DFT results

crystal; space group; functional; result
Co1 Ge2 Mg2 Ru1; Ibam; r²SCAN; "4p-projected electron count per Ge site in the occupied bands 3.4; normalized first moment of the occupied Ge 4p projected density of states about E_F -3.52 eV"
Al3 Cu2 Mg9 Si7; P6̄; r²SCAN; "3d-projected electron count per Cu site in the occupied bands 9.8; normalized first moment of the occupied Cu 3d projected density of states about E_F -4.05 eV; 3p-projected electron count per Al site in the occupied bands 2.4; normalized first moment of the occupied Al 3p projected density of states about E_F -4.66 eV; 3p-projected electron count per Si site in the occupied bands 3.9; normalized first moment of the occupied Si 3p projected density of states about E_F -2.93 eV"
K3Ce3MgSe8; R-3m; r2SCAN+rVV10; "3p-projected electron count per K site in the occupied bands 6.0; normalized first moment of the occupied K 3p projected density of states about E_F -13.78 eV; 5d-projected electron count per Ce site in the occupied bands 2.0; 4f-projected electron count per Ce site in the occupied bands 1.0; normalized first moment of the occupied Ce 4f projected density of states about E_F -0.99 eV; 4p-projected electron count per Se site in the occupied bands 4.8"
Cl12 Cs4 Pb1 Sn3; Im3̄m; r2SCAN+rVV10; "5p-projected electron count per Cs site in the occupied bands 6.0; VBM-referenced center of mass of the occupied Cs 5p partial DOS -9.37 eV; 6s-projected electron count per Pb site in the occupied bands 1.9; VBM-referenced center of mass of the occupied Pb 6s partial DOS -8.05 eV; 6p-projected electron count per Pb site in the occupied bands 1.4; 5s-projected electron count per Sn site in the occupied bands 1.9"
NaAg2InF6; P21/c; r²SCAN; "4d-projected electron count per Ag site in the occupied bands 10; VBM-referenced center of mass of the occupied Ag 4d partial DOS -0.58 eV; 5s-projected electron count per In site in the occupied bands 0.4; VBM-referenced center of mass of the occupied In 5s partial DOS -6.02 eV; 5p-projected electron count per In site in the occupied bands 0.6; VBM-referenced center of mass of the occupied In 5p partial DOS -4.52 eV"
Sr5 Zn4; C2/m; r²SCAN; "3d-projected electron count per Zn site in the occupied bands 10; normalized first moment of the occupied Zn 3d projected density of states about E_F -7.33 eV"
K2 Se6 U2 Zr1; C2/m; r2SCAN+rVV10; "3p-projected electron count per K site in the occupied bands 6.0; normalized first moment of the occupied K 3p projected density of states about E_F -15.01 eV; 6d-projected electron count per U site in the occupied bands 2.1; 5f-projected electron count per U site in the occupied bands 3.1; normalized first moment of the occupied U 5f projected density of states about E_F -0.70 eV; 4d-projected electron count per Zr site in the occupied bands 2.7"
As1 Cd1 Sb1 Sn1; R3m; r2SCAN+rVV10; "4d-projected electron count per Cd site in the occupied bands 10; normalized first moment of the occupied Cd 4d projected density of states about E_F -8.73 eV; 5s-projected electron count per Sn site in the occupied bands 1.4; normalized first moment of the occupied Sn 5s projected density of states about E_F -8.18 eV; 5p-projected electron count per Sn site in the occupied bands 2.4; 5s-projected electron count per Sb site in the occupied bands 1.7"